Q: What does r2SCAN+rVV10 give for a free-standing (101) film of 8 cation layers cut from polar orthorhombic (Pca21) Hf0.5Zr0.5O2 (polar axis c, Hf and Zr in alternate planes, with 3 × (O added as a peroxide) on each face per 37 Å² cell) (remark: not checked against measurements)?
A: The effective co-ordination number of cation layer 1, counting inwards from the face with positive bound polarisation charge is 6.5, the effective co-ordination number of cation layer 2, counting inwards from the face with positive bound polarisation charge is 7.1, the effective co-ordination number of cation layer 3, counting inwards from the face with positive bound polarisation charge is 6.4, the effective co-ordination number of cation layer 4, counting inwards from the face with positive bound polarisation charge is 6.1, the effective co-ordination number of cation layer 5, counting inwards from the face with positive bound polarisation charge is 6.3 and the effective co-ordination number of cation layer 6, counting inwards from the face with positive bound polarisation charge is 6.6.

Task: estimate the r2SCAN+rVV10 result for an isolated slab of 10 cation layers cleaved from bulk rutile TiO₂ (P42/mnm) along the (001) plane (2×2 in-plane cell, 3 excess O bonded as peroxide on each of the two surfaces per 84 Å²) (remark: not checked against measurements).
Answer: cation layer 1 effective coordination number (layers numbered from the surface, mean of top and bottom) 4.6, cation layer 2 effective coordination number (layers numbered from the surface, mean of top and bottom) 5.0, cation layer 3 effective coordination number (layers numbered from the surface, mean of top and bottom) 5.5, cation layer 4 effective coordination number (layers numbered from the surface, mean of top and bottom) 5.7 and cation layer 5 effective coordination number (layers numbered from the surface, mean of top and bottom) 5.7

Task: estimate the r2SCAN+rVV10 result for an isolated slab of 6 cation layers cleaved from bulk rutile GeO₂ (P42/mnm) along the (101) plane (2×1 supercell, 6 H₂O adsorbed on each surface per 46 Å² cell) (remark: not checked against measurements).
Answer: cation layer 1 effective coordination number (layers numbered from the surface, mean of top and bottom) 6.0, cation layer 2 effective coordination number (layers numbered from the surface, mean of top and bottom) 6.0 and cation layer 3 effective coordination number (layers numbered from the surface, mean of top and bottom) 6.0

Q: What does r2SCAN+rVV10 give for the 6-cation-layer free-standing (0001) slab of hexagonal wurtzite ZnO (P63mc) (2×2 supercell, 1 O²⁻ per 36 Å² cell moved from the −P face to the +P face) (remark: not checked against measurements)?
A: The effective co-ordination number of cation layer 1, counting inwards from the face with positive bound polarisation charge is 3.7, the effective co-ordination number of cation layer 2, counting inwards from the face with positive bound polarisation charge is 4.0, the effective co-ordination number of cation layer 3, counting inwards from the face with positive bound polarisation charge is 4.0, the effective co-ordination number of cation layer 4, counting inwards from the face with positive bound polarisation charge is 4.0, the effective co-ordination number of cation layer 5, counting inwards from the face with positive bound polarisation charge is 4.0 and the effective co-ordination number of cation layer 6, counting inwards from the face with positive bound polarisation charge is 3.2.

Task: estimate the r2SCAN+rVV10 result for a freestanding (001)-oriented ZrO₂ thin film 2 cation layers thick, cut from the ferroelectric orthorhombic Pca2_1 phase (c-axis polarization, 2 H₂O added to each side of the slab, in-plane cell area 27 Å²) (remark: not checked against measurements; it may have no barrier to the lower form; only metastable).
Answer: effective co-ordination number of cation layer 1, counting inwards from the face with positive bound polarisation charge 6.6 and effective co-ordination number of cation layer 2, counting inwards from the face with positive bound polarisation charge 7.6

Task: estimate the r2SCAN+rVV10 result for a freestanding (100)-oriented cubic fluorite CeO₂ (Fm-3m) film 6 cation layers thick (1 O adsorbed as peroxide per 29 Å² cell on each surface) (remark: not checked against measurements).
Answer: cation layer 1 effective coordination number (layers numbered from the surface, mean of top and bottom) 6.4, cation layer 2 effective coordination number (layers numbered from the surface, mean of top and bottom) 7.7 and cation layer 3 effective coordination number (layers numbered from the surface, mean of top and bottom) 7.9